DD-PBE0 on HSE06 geometries predicts that Mg on C's site next to O on C's site in C in Fd-3m (charge 0, spin 1, about Cs symmetry, nucleus: Mg with 1 O at 1.73 Å and 10 C at 1.83 to 2.59 Å, part of the defect, 2.43 Å from the atom with the most spin) (remark: the ground state is unsure) has a quadrupole coupling eQVzz/h of ²⁵Mg of 29.9 MHz and a net spin on the atom (in its Voronoi cell) of 0.069 electrons.